DFT results

Crystal  Symmetry  Method  Result
Ba-Ir-Pd-Au compound Ba$_6$IrPdAu$_2$  R3  r2SCAN  bulk modulus 24 GPa
NbV$_5$Sb$_2$ (niobium vanadium antimonide)  P$\bar{4}$m2  r2SCAN  real part of the dielectric constant at a wavelength of 633 nm -2.0; Im(ε) at 633 nm 32
FeIrAl2  I4/mmm  r2SCAN  μ_0M_s 0.20 T; spin polarization at the Fermi level -20 %
Cr-Ni-Rh compound CrNiRh  Imm2  r2SCAN  Cr 3d partial density of states at the Fermi level per eV per Cr atom 0.84; Ni 3d partial density of states at the Fermi level per eV per Ni atom 0.86; Rh 4d partial density of states at the Fermi level per eV per Rh atom 0.71
Na$_2$In$_2$B$_2$P$_4$O$_{16}$(OH)$_2$  P2$_1$/c  r2SCAN  EFG tensor eigenvalue V$_{zz}$ for B -0.27 ×10²¹ V/m²; asymmetry parameter of the electric field gradient at B 0.81; B quadrupolar coupling constant C$_Q$ (absolute value) 0.265 MHz; highest zero-field quadrupole resonance frequency of the B nuclei 0.146 MHz
Ca2Pt4InSb3  P-4m2  r2SCAN  real part of the dielectric constant at a wavelength of 633 nm -4.0; Im(ε) at 633 nm 12
Tl$_2$TcI$_2$Cl$_4$  C2/m  r2SCAN+rVV10  largest local spin moment inside an integration sphere 2.03 μ_B
Mg$_2$Zr$_2$NiPtZn$_2$  P$\bar{4}$m2  r2SCAN  plasma frequency ω$_p$ 3.13 eV; rms Fermi velocity ⟨v_F²⟩^(1/2) 3.53 ×10⁵ m/s; product of resistivity and mean free path 20.0 ×10⁻¹⁶ Ω m²; minimum plasma energy ħω_p 3.13 eV; ħω_p (max) 3.14 eV; ρ$_{0λ}$ along the best axis 19.1 ×10⁻¹⁶ Ω m²